At the PBE+D3 level, B4N3Sb [Imm2] shows an electronic DOS in a window of about ±0.2 eV centered on the Fermi energy of 0.293 states/eV per atom.